DFT results

According to LDA, a nanosheet of CdBr₂ (cadmium bromide) (-0.75% biaxial strain in its plane) has a calculated electronic band gap of 3.0 eV.
At the HSE06 level, O₄SiSn (Cmmm, No. 65) (+3% biaxial strain in the (010) plane) shows a calculated electronic band gap of 2.9 eV.
At the PBEsol level, W2MoN3 (P-6m2) (-3% uniaxial strain along [1-100]) shows a calculated electronic band gap of 0.0 eV.
At the PBE level, Ge₃O₈Si (C2, No. 5) (+1% uniaxial strain along [010]) shows a calculated electronic band gap of 3.9 eV.
At the SCAN level, Bi₂CrV (P3̄m1, No. 164) (+1.6% biaxial strain in the (0001) plane) shows a calculated electronic band gap of 0.0 eV.
At the LDA level, C₇Ge₅ (Cm, No. 8) (at 2 GPa) shows a calculated electronic band gap of 0.0 eV.
According to HSE06, SeF4 (P212121) has a calculated electronic band gap of 5.5 eV.
According to PBEsol+D3, Mg2ZnO3 (P-3m1) (+0.5% biaxial strain in the (11-20) plane) has a calculated electronic band gap of 3.0 eV.
According to PBEsol, Al₆GaN₇ (R3m, No. 160) (-1% biaxial strain in the (0001) plane) has a calculated electronic band gap of 2.7 eV.
At the LDA level, AlHf₃NbSi₃ (Pm, No. 6) shows a calculated electronic band gap of 0.0 eV.
According to revPBE, Ir₃V (Pm3̄m, No. 221) (on the lattice of VPt3) has a calculated electronic band gap of 0.0 eV.
At the PBE level, BaCaIrO₄ (I4mm, No. 107) shows a calculated electronic band gap of 0.0 eV.
According to WC, Ag₄CuIn₂Ni (Pmm2, No. 25) has a calculated electronic band gap of 0.0 eV.
According to PBE0@PBE, BiBr₆Cs₂Li (Fm3̄m, No. 225) (+1% uniaxial strain along [111], other dimensions held) has a calculated electronic band gap of 4.4 eV.
Experimentally, Ta2O5 (phase not stated) has a band gap of 4.0 eV. At the HSE06@PBE level, Ta₂O₅ (tantalum pentoxide) (I4/mmm, No. 139) shows a calculated electronic band gap of 3.5 eV.
According to LDA, cubic perovskite barium germanate (Pm3̄m, No. 221) (at 4 GPa) has a calculated electronic band gap of 0.0 eV.
According to PBE0, HfS₄Sn (Pc, No. 7) has a calculated electronic band gap of 1.7 eV.
At the B3LYP level, GaAlSb2 (P3m1) shows a calculated electronic band gap of 1.2 eV.
According to PBEsol, Mo₂N₃Ta (P3̄m1, No. 164) (at 3 GPa) has a calculated electronic band gap of 0.0 eV.
According to GW (G₀W₀@PBEsol), Al₃GaP₄ (P4̄3m, No. 215) (+1.6% biaxial strain in the (111) plane) has a calculated electronic band gap of 2.1 eV.
According to HSEsol, cubic SrVO3 (Pm-3m) (spins alternating (111) planes) (remark: doubtful: a missing or small moment may come from starting with too little spin, or none) has a calculated electronic band gap of 0.0 eV.
According to PBE+D3, Ga₃InTe₄ (P3m1, No. 156) (on the lattice of InGa3Se4) has a calculated electronic band gap of 0.3 eV.
According to HSE06@PBE, Mg₃O₈Zn₅ (Amm2, No. 38) has a calculated electronic band gap of 3.3 eV.
According to PBEsol, Au5Ag (P2/m) (+2.4% biaxial strain in the (001) plane) has a calculated electronic band gap of 0.0 eV.
According to HSE06+D3(BJ)-ATM, Al₂LaO₆Ti (I4̄2m, No. 121) (at 1.5 GPa) has a calculated electronic band gap of 2.4 eV.
Measurements on unstrained BaTiO3 (P4mm) find a band gap of 3.4 eV. According to GW (G₀W₀@LDA), rhombohedral barium titanate (+3% biaxial strain in the (0001) plane) has a calculated electronic band gap of 4.3 eV.
According to BLYP, CaAgNiP2 (I-4m2) has a calculated electronic band gap of 0.0 eV.
At the vdW-DF-cx level, CMo₂N₂Ti (P3̄m1, No. 164) (on the lattice of TiNb2CN2) shows a calculated electronic band gap of 0.0 eV.
When unstrained AlN (adamantine, P63mc) is measured, the band gap is 6.2 eV (300 K). At the GW (G₀W₀@PBE) level, layered hexagonal AlN (P63/mmc) (+1.5% biaxial strain in the (10-10) plane, other dimensions held) shows a calculated electronic band gap of 4.4 eV.
According to WC, O₈Si₃Sn (C2/m, No. 12) (at 6 GPa) has a calculated electronic band gap of 3.2 eV.
According to HSE06, BaO₆SnTi₂ (Amm2, No. 38) has a calculated electronic band gap of 2.8 eV.
Measurements on ZnS (P63mc) find a band gap of 3.85 eV (4H). At the HSE06 level, 4H-zinc sulfide (started as P63mc) shows a calculated electronic band gap of 3.3 eV.